DFT results

Task: estimate the PET-OMat-S (machine-learned potential) result for SrEu$_4$Ag$_5$ [P4/mmm] (lattice fixed to that of SrCa$_4$Ag$_5$).
Answer: VRH shear modulus G 15.96 GPa, polycrystalline Young's modulus (Hill) 42.68 GPa, C11 56.34 GPa, C12 37.73 GPa, C13 37.40 GPa and C33 55.44 GPa

Task: estimate the DFT-HSE06 result for Sc$_4$Ir$_2$Zn [R-3m] (remark: doubtful: it includes the strain energy of another functional's geometry).
Answer: formation energy -0.86 eV/atom

Task: estimate the DFT-PBEsol result for Sr$_2$Mg$_2$SiSn [P2$_1$/m].
Answer: V/N 27.3 Å³ per atom

Task: estimate the r2SCAN+SOC result for LaLu5IrSe2 [Amm2].
Answer: formation energy -0.93 eV/atom

Q: What does HISS give for UBi2 [P4/nmm] (remark: not the ground state)?
A: The net magnetic moment μ is 1.00 μB per atom.

Task: estimate the PET-OMat-S (machine-learned potential) result for TiMoRuCo3 [R3m].
Answer: lowest optical-branch frequency at the BZ center (negative for an imaginary mode) -81.01 cm⁻¹

Task: estimate the DFT-HSE06 result for VAu$_3$ [Pm-3m].
Answer: lowest optical-branch frequency at the BZ center (negative for an imaginary mode) 74.43 cm⁻¹

Task: estimate the HISS result for HfWSe4 [P-3m1].
Answer: computed band gap 0.00 eV

Task: estimate the DFT-r2SCAN result for MnCr3Co [I4mm] (remark: doubtful).
Answer: V/N 12.8 Å³ per atom

Task: estimate the HSEsol result for CsK$_5$P$_2$ [P3m1].
Answer: computed band gap 0.73 eV

Task: estimate the mBEEF result for Ta$_2$Se$_5$ [Pmmn] (remark: doubtful: it includes the strain energy of another functional's geometry).
Answer: formation energy -0.45 eV/atom

Q: What does DFT-PBEsol give for VMo$_2$NbO$_8$ [P2/m] ((100) in-plane biaxial strain of -0.5%)?
A: The V/N is 10.7 Å³ per atom.